Simulation summary

Compound & Space group & Method & E$_{f}$ [eV/atom] \\
\hline
ZnGePAs & Cc, no. 9 & HSE06 hybrid DFT & -0.26 \\